DFT results

Task: estimate the r2SCAN0 result for NaY2AgSe4 (space group P2/m) (-3% uniaxial strain along [010], other dimensions held).
Answer: calculated VBM–CBM gap 3.23 eV